Calculated properties

We ran r2SCAN+rVV10 on iPrOH adsorbed on Ru(0001), with a full layer of H in fcc hollows (molecularly adsorbed at 0.99 per nm²) and found that its shortest nonbonded O···Ru distance between adsorbate O and surface Ru is 3.12 Å.